Simulation summary

## SnCd3Se4 (space group I4/mmm, No. 139), -2% equibiaxial strain in (001)
PET-MAD-S 1.6 (machine-learned potential) results
energy relative to the unstrained structure: 7.433 meV/atom
average in-plane stress (tensile positive): -2.611 GPa

## TlAlPo2 (space group I4/mcm), +4.5% biaxial strain in the (001) plane, other dimensions held
rSCAN results
energy relative to the unstrained structure: 18.48 meV/atom
average in-plane stress (tensile positive): 1.724 GPa

## MgGa2SSe3 (space group P1, No. 1), +1% [001] uniaxial strain
DFT-PBEsol results
energy relative to the unstrained structure: 0.361 meV/atom
tension-positive uniaxial stress: 0.517 GPa

## InAlP2 (space group P-4m2), +1% uniaxial strain along [001]
DFT (r2SCAN) results
energy relative to the unstrained structure: 0.536 meV/atom
tension-positive uniaxial stress: 0.766 GPa

## Cu4Cd2Ge2SeSTe6 (space group Cm, No. 8), +1.5% equibiaxial strain in (001)
DFT-PBEsol results
energy relative to the unstrained structure: 3.281 meV/atom
average in-plane stress (tensile positive): 1.395 GPa

## GeC (space group P6_3/mmc, No. 194), -3.6% [0001] uniaxial strain
r2SCAN+rVV10 results
energy relative to the unstrained structure: 2.466 meV/atom
tension-positive uniaxial stress: -1.297 GPa

## vacancy-ordered double perovskite Rb2PtCl6 (space group Fm-3m, No. 225), +1% (001) biaxial strain, out-of-plane dimension fixed
vdW-DF2 results
energy relative to the unstrained structure: 0.647 meV/atom
average in-plane stress (tensile positive): 0.336 GPa

## Ti2Fe2Ir2SnAl (space group P-4m2), -3% uniaxial strain along [110]
MACE-MPA-0 (machine-learned potential) results
energy relative to the unstrained structure: 6.346 meV/atom
tension-positive uniaxial stress: -4.984 GPa